First-principles data

[M06-SX] B₂AsP (P4̄m2, #115), 3/3 SL: calculated E_gap = 1.5 eV
[r2SCAN meta-GGA] InZn₂NO₂ (Cmc2₁, #36), using the Zn₂GaNO₂ cell parameters: mean NN distance = 1.931 Å, average distance from the In site to its 4 nearest neighbors = 2.061 Å
[DFT-LDA] SnZr₂ (P4/nmm, #129): density of states within about 0.4 eV of the Fermi energy = 0.839 states/eV per atom
[DFT (PBEsol)] TaRu2Si (P4/mmm): elastic stiffness constant C13 = 220.3 GPa, elastic stiffness constant C33 = 397.6 GPa, elastic stiffness constant C44 = 116.6 GPa, νH = 0.323, longitudinal sound velocity vl (polycrystalline) = 5.898 km/s, polycrystalline shear wave velocity = 3.015 km/s
[LAK] BiCd₄Na₂K₂As₃ (I4mm, #107): electron effective mass m* = 0.06 mₑ
[r2SCAN meta-GGA] Ga₃PAsSb (Cm, #8), using the In₃PAsSb cell parameters: mean NN distance = 2.600 Å, average distance from the Ga site to its 4 nearest neighbors = 2.683 Å
[vdW-DF-cx] VSr₃PO₈ (R3m, #160): cell volume per atom = 13 A^3/atom
[evGW0@r²SCAN] SnZnSc₂O₆ (R3, #146), +2% axial strain along [0001] at fixed cross-section: calculated E_gap = 5.2 eV
[DFT (PBEsol)] ordered Zr₀.₅Ti₀.₅Si (Amm2, #38): energy difference ΔE with respect to the Pmn21 phase = 22.81 meV per atom, νH = 0.243, longitudinal sound velocity vl (polycrystalline) = 7.384 km/s, polycrystalline shear wave velocity = 4.301 km/s, Debye characteristic temperature from elastic data = 563.9 K
[r²SCAN+rVV10] NbMoSSe3 (P3m1): density of states within about 0.2 eV of the Fermi energy = 0.449 states/eV per atom
[DFT (PBEsol)] Ga₂MgGe (P4/mmm, #123) (remark: doubtful): mean carrier speed at the Fermi energy = 8.943 10⁵ m/s
[vdW-DF] ZrSnSSe3 (P3m1): calculated lowest direct bandgap = 0.989 eV
[DFT (PBEsol)] ordered Al₀.₅In₁.₅S₂Se (Cm, #8): mean electronic dielectric constant ε∞ = 5.265, directionally averaged long-wavelength refractive index = 2.295
[PET-OMAD-S (machine-learned potential)] IrRuNb₆ (Pm3̄, #200): bulk modulus B0 = 199 GPa
[r²SCAN+D3(BJ)] lithium orthoniobate (I4̄2m, #121): electron effective mass m* = 2.72 mₑ
[HSE06 hybrid DFT] AlInSbBi (Pmm2, #25): cell volume per atom = 33 A^3/atom